vacuum-separated HfO2 (001) slab containing 6 cation planes and constructed from the non-centrosymmetric orthorhombic structure (space group Pca2_1), polar axis c, 1×2 cell, with 2 × (OH⁻ added on the positive face and H⁺ added on the negative face), doped with 1 N for O and 1 F for O per 52 Å² cell, dopants in the outermost cation layer at the polarization's negative face by r²SCAN on r²SCAN+rVV10 geometries (remark: the same calculation in r2SCAN+rVV10 missed its lab check) => segregation energy relative to dopants at the film center (negative when segregation is favored) -1.656 eV per N